DFT results

formula & space group & case & theory & remark & result \\
\hline
HfO2 & Pca21 & Al on Hf's site next to a vacancy of O, in its lowest form at each charge & HSE06 & not checked against measurements & change in formation energy at a hydrostatic volume change of -1.5% (charge +1, Fermi level at the valence band top) -21 meV; change in formation energy at a hydrostatic volume change of +1.5% (charge +1, Fermi level at the valence band top) -14 meV; change in formation energy at -2% biaxial strain in the (001) plane (charge +1, Fermi level at the valence band top) -157 meV; change in formation energy at +2% biaxial strain in the (001) plane (charge +1, Fermi level at the valence band top) -77 meV; change in formation energy at -1% strain under uniaxial stress along [100] (charge +1, Fermi level at the valence band top) 6 meV; change in formation energy at +1% strain under uniaxial stress along [100] (charge +1, Fermi level at the valence band top) -34 meV \\
4H-silicon carbide & - & Cl at the C position, lowest formation energy configuration for each q & HSE06 & the spin is unsure; not checked against measurements & change in formation energy at a hydrostatic volume change of -1.5% (charge +1, Fermi level at the valence band top) 257 meV; change in formation energy at a hydrostatic volume change of +1.5% (charge +1, Fermi level at the valence band top) -254 meV; change in formation energy at -2% biaxial strain in the (001) plane (charge +1, Fermi level at the valence band top) 726 meV; change in formation energy at +2% biaxial strain in the (001) plane (charge +1, Fermi level at the valence band top) -611 meV; change in formation energy at -1% strain under uniaxial stress along [100] in the most favourable orientation (charge +1, Fermi level at the valence band top) 169 meV; change in formation energy at +1% strain under uniaxial stress along [100] in the most favourable orientation (charge +1, Fermi level at the valence band top) -119 meV \\
c-silicon & - & Cl on a lattice site, lowest formation energy configuration for each q & HSE06 & - & change in formation energy at a hydrostatic volume change of -1.5% (charge +2, Fermi level at the valence band top) 101 meV; change in formation energy at a hydrostatic volume change of +1.5% (charge +2, Fermi level at the valence band top) -104 meV; change in formation energy at -1% strain under uniaxial stress along [110] in the most favourable orientation (charge +2, Fermi level at the valence band top) 152 meV; change in formation energy at +1% strain under uniaxial stress along [110] in the most favourable orientation (charge +2, Fermi level at the valence band top) 25 meV \\